Simulation summary

According to r2SCAN, Ni₂SbTe₂ in P6₃/mmc has a shear modulus of 18 GPa and a Young's modulus of 48 GPa.
At the r2SCAN level, Lu₃GdO₆ in R3 shows a volume of 14.0 Å³/atom.